| compound | space group | theory | result | lab value |
|---|---|---|---|---|
| Y4Ir7Si6 | Im-3m | r2SCAN meta-GGA | volumetric mass density 11.03 g/cm³; energy relative to competing phases 63 meV atom⁻¹; atomization energy per atom 6.64 eV/atom; Fermi-level density of states 0.37 per eV per atom | - |
| tetragonal Sr2FeMoO6 | I4/m | r2SCAN+U | volumetric mass density 5.71 g/cm³; energy relative to competing phases 6 meV atom⁻¹; Fermi-level density of states 0.10 per eV per atom | density 5714 kg/m³ (tetragonal double perovskite) |
| Bi2MgTe4 | R-3m | vdW-DF3-opt2 | volumetric mass density 7.00 g/cm³; energy relative to competing phases 5 meV atom⁻¹ | - |
| In5P3S3 | Pmm2 | r2SCAN meta-GGA | volumetric mass density 4.31 g/cm³; energy relative to competing phases 31 meV atom⁻¹; atomization energy per atom 3.34 eV/atom | - |